Calculated properties

According to r²SCAN, Chevrel-phase PrMo6Se8 has a reflectivity (450 nm) of 43 %, a reflectivity (550 nm) of 42 %, a reflectivity (633 nm) of 43 % and a reflectivity (650 nm) of 43 %.

According to r²SCAN, hexagonal Fe6Ge2B (space group P-62m, hexagonal) has a reflectivity (450 nm) of 53 %, a reflectivity (550 nm) of 59 %, a reflectivity (633 nm) of 60 % and a reflectivity (650 nm) of 60 %.

At the r²SCAN level, trigonal Zr3N2 (space group P-3m1, trigonal) shows a reflectivity (450 nm) of 52 %, a reflectivity (550 nm) of 64 %, a reflectivity (633 nm) of 54 % and a reflectivity (650 nm) of 53 %.

According to r²SCAN, tetragonal SrRhZnSn2 (space group P4/nmm, tetragonal) has a reflectivity (450 nm) of 45 %, a reflectivity (550 nm) of 59 %, a reflectivity (633 nm) of 59 % and a reflectivity (650 nm) of 58 %.